Computed values

r2SCAN+rVV10 predicts that perovskite-phase KNbO$_3$ ((111) layer biaxially strained by -2%, R3m space group) (remark: not checked against measurements) has a strain energy referenced to the fully relaxed, stress-free cell of 46.6 meV per formula unit and an avg. in-plane stress (tensile +, compressive −) of -6.3 GPa. PBEsol gives perovskite-phase KTaO$_3$ ((111) film at 0% biaxial strain, space group Pm-3m) (remark: not checked against measurements) a strain energy referenced to the fully relaxed, stress-free cell of 0.0 meV per formula unit and an avg. in-plane stress (tensile +, compressive −) of 0.0 GPa.